## the insertion of GeH2 into H3Ge-OH
r²SCAN (PySCF) results
complex binding energy: 69.52 kJ/mol
insertion barrier height: -25.63 kJ/mol
ΔE_rxn: -183.38 kJ/mol

## substitutional B on Si site 1 of plane 4, with 4 Si nearest neighbors, in sample 1 of an amorphous Ti0.50Si0.50 contact to Si
a tunnelling model on HSE06 + spin-orbit coupling results
log10(ρc [Ω·cm²]): -9.03

## a Σ5 twist (100) grain boundary in Cu, second form, with its tight atom taken out, in a 2-fold cell
r²SCAN (our DFT code, on a learned potential's structure, mesh ang: 32) results
ΔE_seg per defect: -0.248 eV
γGB: 1.29 J/m^2

## Al hopping along Si⁴⁺-O-Si⁴⁺ in amorphous SiO2, model B (across 27: Si-O-Si 137°)
r²SCAN (CP2K, relaxed) results
E_f (relative to the atom in c-Si): 2.31 eV
energy difference for the hop (final minus initial): 0.225 eV